| crystal | symmetry | theory | softest optical mode frequency at q = 0 (negative if unstable) [1/cm] |
|---|---|---|---|
| AuCu8 | I4/mmm | EAM (force field) | 108.5 |